First-principles data

* amorphous SiO2, reaction Si-O + HBr → Si-Br + H-O of one molecule with one Si-O bond, lowest found in a search over such bonds: PBE0-D3(BJ) on r2SCAN+rVV10 geometries (remark: the same calculation in r2SCAN+rVV10 missed its lab check on reaction energies; a learned potential made the glass) ΔE_rxn (vs. free molecule + empty glass, negative = favourable) -0.43 eV
* Si2H6* → SiH3SiH2* + H* on the Si-terminated C54-TiSi2(111) surface: RPBE//rev-vdW-DF2 (remark: not checked against measurements) reaction energy with each species adsorbed separately -0.34 eV
* 4H-SiC(000-1) with bilayer-height steps and H termination away from the reaction site, reaction CH3* + H* → CH2* + H2(g) (elimination from an adsorbed fragment; the group's H leaves with the other site's H, and its C atom bonds to that site) at an atom of a step's edge and the lower terrace's nearest (Si-CH3 and C-H), 2.62 nm² supercell: ωB97M-V//r2SCAN+rVV10 (remark: not checked against measurements) reaction energy ΔE_r to the isolated products 2.67 eV, E_rxn, adsorbed final state, no desorption 2.61 eV, energy required to desorb the gaseous product 0.06 eV
* COOH(ads) → CO2(ads) + H(ads) on ε-TaN(10-11) (N termination): RPBE//rev-vdW-DF2 (remark: not checked against measurements) reaction energy with each species adsorbed separately -0.97 eV
* reaction Ir(acac)3* + H* → Ir(acac)2* + Hacac* on Ir(211), Hacac: acetylacetone (enol), acac: acetylacetonate: RPBE//rev-vdW-DF2 (remark: this method puts whole depositions too far uphill) reaction energy with each species adsorbed separately -1.86 eV
* clean (110)-oriented GaP surface, reaction Be (adatom) + Ga (top layer) → Be (top layer) + Ga (adatom) (an adatom's exchange into the top layer), 1.25 nm² supercell: rev-vdW-DF2//r2SCAN+rVV10 (remark: not checked against measurements) ΔE_rxn -0.98 eV
* reaction Mo((CH3)3CN)2* + O* → Mo(CH3C(CH2)(CH3)N)((CH3)3CN)* + OH* on Mo(111): RPBE//rev-vdW-DF2 (remark: this method puts whole depositions too far uphill) reaction energy with each species adsorbed separately 0.36 eV
* breakdown of C2H5 already adsorbed on N/Ti-terminated TiN(100) into CH3* and CH2*: RPBE//rev-vdW-DF2 (remark: not checked against measurements) reaction energy with each species adsorbed separately 1.44 eV
* SiH(CH3)3(a) → Si(CH3)3(a) + H(a) on the Cu(111) facet: rev-vdW-DF2 (remark: not checked against measurements) reaction energy with each species adsorbed separately -0.15 eV
* silicon-rich hydrogenated amorphous silicon nitride (SiN:H) with 13% H (modelled as Si52N56H16), reaction Si-N + H2 → Si-H + H-N of one molecule with one Si-N bond, at one 1.85 Å bond picked for a low transition state, with the attacked Si bonded to 4 N, and the leaving N to 3 Si at angles of 110° and 131° to the bond: PBE0-D3(BJ) on r2SCAN+rVV10 geometries (remark: the same calculation in r2SCAN+rVV10 missed its lab check on reaction energies; the glass is a bond-switching model) ΔE_rxn (vs. free molecule + empty glass, negative = favourable) -0.67 eV
* Si0.5Ge0.5(100)-(2×1) with its dimer atoms each bearing one H, etch step (*Ge)(*GeH)(*Si)SiH + F2(g) → (*Ge)(*Si)SiHF + *GeHF (F2 breaking the Si-Ge dimer bond), site with one Si atom initially bonded to one H (1.49 Å), one Si (2.36 Å) and two Ge (2.40, 2.45 Å), 1.22 nm² surface cell: rev-vdW-DF2//r2SCAN+rVV10 (remark: not checked against measurements; one random arrangement of the alloy) reaction energy relative to the separated reactants -6.79 eV, lowest reaction energy found among the sites, separated reactants to product -6.88 eV
* CH2CHCH* dissociation to CHCHCH* + H* on Si-terminated IrSi(011) (cell axes ordered b < a < c): optB88-vdW//rev-vdW-DF2 (remark: not checked against measurements) reaction energy with each species adsorbed separately 0.28 eV
* RhF* → Rh* + F* on Rh(111): rev-vdW-DF2 (remark: this method puts whole depositions too far uphill) reaction energy with each species adsorbed separately 0.64 eV
* elementary step CH3OH* + * → CH3* + OH* on Ru(10-11): rev-vdW-DF2 (remark: not checked against measurements) reaction energy with each species adsorbed separately -1.35 eV
* CH3N(C)CH3(a) → CH3N(C)CH2(a) + H(a) on the Co(0001) facet: rev-vdW-DF2 (remark: not checked against measurements) reaction energy with each species adsorbed separately 0.46 eV
* TaBr5* + AlH3* → AlH3Br* + TaBr4* on Al3Ta(110) (Al termination): r2SCAN+rVV10//rev-vdW-DF2 (remark: this method puts whole depositions too far uphill) reaction energy with each species adsorbed separately -0.97 eV
* amorphous TiO2 with 4.1 OH per nm², reaction O-H* + RuCpEt(CO)2 → O-RuEt(CO)2* + CpH (RuCpEt(CO)2 = dicarbonyl(cyclopentadienyl)(ethyl)ruthenium), 1.46 nm² cell: r2SCAN+rVV10 (remark: not checked against measurements; one patch of a glass that a learned potential made) reaction energy from the separated reactants to the adsorbed products -0.21 eV, overall reaction energy, separated reactants to separated products 0.87 eV, E(separated products) − E(separated reactants), with the surface annealed 0.68 eV, energy of desorption of the volatile product 1.08 eV
* H/Si(111) at a coverage of one H on every top-layer Si atom, etch step (*Si)Si(OH)3 + H2O(g) + NH3(g) → *SiH + NH3(g) + Si(OH)4(g) (H2O breaking the last Si-Si back bond, with NH3 as the proton's relay; once the site has reacted with 2 H2O), cell area 1.15 nm²: HSE06-D3(BJ)//r2SCAN+rVV10 with a ωB97M-V cluster correction (remark: not checked against measurements; may include the relief of strain in an etched pit) overall reaction energy (isolated reactants to isolated products) -1.45 eV, final-state energy relative to the separated reactants (products still adsorbed) -2.07 eV, energy to remove the two co-adsorbed product molecules to the gas phase 0.62 eV
* OH-terminated amorphous HfO2 (6.7 OH nm⁻²), reaction O-H* + Hf(NMe2)4 → O-Hf(NMe2)3* + HNMe2 (Hf(NMe2)4 = tetrakis(dimethylamido)hafnium) at a full inhibitor layer of ethanethiol (bound by EtSH + OH* → C2H5S* + H2O; 3.3 per nm²), less one molecule per cell,, surface cell area 1.19 nm²: ωB97M-V//r2SCAN+rVV10 (remark: not checked against measurements; one patch of a glass that a learned potential made; the separated products may be too high) overall reaction energy, separated reactants to separated products -1.52 eV
* surface reaction SiH3Cl_ads → SiH2Cl_ads + H_ads on NiSi(111), Ni/Si termination: r2SCAN+rVV10//rev-vdW-DF2 (remark: not checked against measurements) reaction energy with each species adsorbed separately -1.47 eV
* Si32P4O74 model of phosphosilicate glass with one phosphorus atom per eight silicon atoms, reaction Si-O + HBr → Si-Br + H-O of one molecule with one Si-O bond, 3 typical bonds, averaged: rev-vdW-DF2 on r2SCAN+rVV10 geometries (remark: the same calculation in r2SCAN+rVV10 missed its lab check on reaction energies; the glass is a bond-switching model; at some sites the attacked bond doesn't fully break) ΔE_rxn (vs. free molecule + empty glass, negative = favourable) 1.04 eV
* reaction NbCp(CO)* → Nb(Cp)* + CO* on Si-terminated NbSi2(10-12): rev-vdW-DF2 (remark: this method puts whole depositions too far uphill; the surface itself rearranges) reaction energy with each species adsorbed separately -0.18 eV
* surface step Ni(NO)(ads) → Ni(ads) + NO(ads) on NiAl(110) with mixed Al/Ni termination: rev-vdW-DF2 (remark: this method puts whole depositions too far uphill) reaction energy with each species adsorbed separately 0.27 eV
* the reaction SiHCH3* → SiCH3* + H* on Si-terminated tetragonal WSi2(112): optB88-vdW//rev-vdW-DF2 (remark: not checked against measurements) reaction energy with each species adsorbed separately -0.22 eV